DFT results

YIrO5 (C2/c) by r²SCAN => 400–700 nm absorption cross section per volume of a sphere in water in the small-particle limit 18 μm²/μm³, 700–1350 nm absorption cross section per volume of a sphere in water in the small-particle limit 3.8 μm²/μm³